Computed values

LDA gives tetragonal NbMoGa₆ (P4/mmm) a magnetic moment of 0.03 μ_B/atom.
GGA-PBEsol predicts that NbWCoCu (Pmm2) has a ΔE_f of 0.10 eV per atom.
r²SCAN predicts that trigonal YHfTaO₆ (P3̄1c) has an atomic volume of 13.1 Å³/atom.
PET-OMAD-S (machine-learned potential) predicts that LiAgCrO4 (I-4) (+1.2% uniaxial strain along [001]) has an atomic volume of 14.3 Å³/atom.
r²SCAN+SOC gives monoclinic Ag₃In₂ (C2/m) an electronic density of states near the Fermi level (within about 0.2 eV) of 0.262 states/eV per atom.
r²SCAN gives La2C2N4O (C2/c) a CBM effective mass of 1.35 m0.
r²SCAN predicts that V5RuSi2 (P-4m2) has an a-axis length of 4.644 angstrom, a lattice parameter c of 4.706 angstrom, a mass per unit volume of 6.739 g/cm3 and an average nearest-neighbor distance ⟨d_NN⟩ of 2.390 angstrom.
GGA-PBEsol predicts that tetragonal InAlTe₂ (I4/mcm) has a ΔE_f of -0.34 eV per atom.